Formula, Symmetry, Theory, Isotropic Eliashberg Tc [K], observed
ThPt, Cmcm, isotropic Eliashberg theory in PBEsol, 0.0, superconducting temperature = 0.44 K (B_f)
Ca4In2N, Cmmm, isotropic Eliashberg theory in PBEsol, 0.0, -
Ba2Cu2Ga, P-3m1, isotropic Eliashberg theory in PBEsol, 2.0, -
KPb2, Fd-3m, isotropic Eliashberg theory in PBEsol, 1.9, -